Simulation summary

With LDA, we obtain for wurtzite GaN with Ca on 4.17% of the cation sites and Hf on 4.17% of the cation sites (stress-free, one quasi-random Ga44Ca2Hf2N48 cell) (remark: the same calculation in r2SCAN+rVV10 missed its lab check) a basal-plane high-frequency permittivity ε_∞,11, 3 ∥ c of 5.81 and an out-of-plane optical dielectric constant (parallel to c) of 6.01.
Calculations on an O atom (bonded to 3 Ga and 1 Zn at 1.93 to 2.10 Å) in amorphous In-Ga-Zn oxide (In:Ga:Zn = 1:4:1) (defect-free, quenched sample 2) with r2SCAN with semicore states (remark: such values missed their lab check; a learned potential made the glass) yield a ¹⁷O QCC (C_Q) of 2.66 MHz.